Mn3Sn (P63/mmc), (0001) surface, 4.2 Å film
functional: DFT-PBEsol
workfunction: 4.52 eV